Computed values

HSE06 run on diamond cubic Si in Fd-3m, interstitial C, charge +1, 1 unpaired electron (remark: from a small supercell, whose images affect the defect strongly) finished: dNN(C–Si) = 1.76 Å, bond-stretching force constant k between C and its nearest Si neighbor = 21.4 eV/Å², C–Si distance (2nd to 3rd nearest Si atoms) = 1.85 Å, k_stretch(C–Si) for the 2nd–3rd closest Si atoms to C = 12.9 eV/Å²